| Crystal | Symmetry | Case | Functional | Result |
|---|---|---|---|---|
| CuAu(100) surface | Pmmn | 7.0 Å film | GGA-PBEsol | mean distance to the nearest neighbour 2.545 Å; distance between the film's outermost nuclei 5.663 Å; shortest distance between two atoms 2.483 Å |
| HfSeTe | P3m1 | isolated sheet, 5 layers | PBE+D3(BJ) | mean distance to the nearest neighbour 2.734 Å; height between the outermost atoms 28.91 Å; mean spacing of the layers 6.382 Å |